DFT results

According to r2SCAN meta-GGA, Cd2ZnTe3 (space group Imm2) (remark: without LO-TO splitting) has a highest phonon wavenumber at q = 0 (without LO–TO splitting) of 171 cm-1.

According to SevenNet-l3i5 (machine-learned potential), Fe2Co7Ni (space group P3m1) (+3% biaxial strain in the (0001) plane) has an energy relative to the unstrained structure of 24.87 meV per atom and an average in-plane stress (tensile positive) of 10.01 GPa.

At the PET-OMAD-S+D3(BJ) (machine-learned potential) level, HfGeSiN4 (space group Pm) shows a formation enthalpy of -0.9 eV/atom.

At the SevenNet-l3i5 (machine-learned potential) level, NbTi2N3 (space group P-3m1) (remark: without LO-TO splitting) shows a highest phonon wavenumber at q = 0 (without LO–TO splitting) of 585 cm-1.

According to DFT (PBE), HYO2 (space group Pmn2_1) has a Debye temperature from elastic constants of 521.8 K.

At the DFT (PBE) level, SnCrNb (space group Ima2) shows a computed k-mesh bandgap (can be wider than the actual bandgap, values under 0.1 eV given as 0) of 0.00 eV.

According to WC, Nb3Te4 (space group P63/m) (-3% uniaxial strain along [1-100]) has a density of states N(E) averaged over approximately EF ± 0.4 eV of 0.452 states/eV per atom.

According to DFT (PBE), SiGe (space group I-4m2) has a density of states N(E) averaged over approximately EF ± 0.2 eV of 0.374 states/eV per atom and a Fermi velocity averaged over the Fermi surface of 12.99 10⁵ m/s.

At the MACE-MPA-0 (machine-learned potential) level, NiPd2CoGe4 (space group Pm) (-1.5% biaxial strain in the (001) plane) shows an energy relative to the unstrained structure of 3.746 meV per atom and an average in-plane stress (tensile positive) of -2.728 GPa.

According to LAK, LuYF6 (space group P2/m) has a hole effective mass (harmonic mean over directions) of 2.977 m0.

At the DFT (PBEsol) level, ZnHf2 (space group I4/mmm) shows a mean atomic volume of 19 Å³ per atom.

At the r2SCAN meta-GGA level, alpha-tantalum shows a density of states N(E) averaged over approximately EF ± 0.2 eV of 1.256 states/eV per atom and a Fermi velocity averaged over the Fermi surface of 6.172 10⁵ m/s.